Calculated properties

[DFT (PBEsol)] BaRuF6 (R-3m): ΔHf = -2.61 eV/atom
[WC] HfRuFe4 (F-43m) (remark: doubtful: it includes the strain energy of another functional's geometry): ΔHf = -0.14 eV/atom
[PBEsol+D3] Ca2AlGa3Te8 (Pm) (remark: doubtful: it includes the strain energy of another functional's geometry): ΔHf = -0.68 eV/atom
[PET-OMAD-S (machine-learned potential)] GaAl3As2BiSb (Cm): ΔHf = -0.17 eV/atom
[hybrid DFT (HSE06)] GaInAsP (P-4m2): ΔHf = -0.39 eV/atom
[DFT (r2SCAN)] intermetallic Y3Li2Ag (P4/mmm): ΔHf = -0.04 eV/atom
[hybrid DFT (HSE06)] silver zinc indium sulfide AgZn2InS4 (I-42m): ΔHf = -0.75 eV/atom
[AM05] NaK2TlBr4 (Cmmm) (remark: doubtful: it includes the strain energy of another functional's geometry): ΔHf = -1.48 eV/atom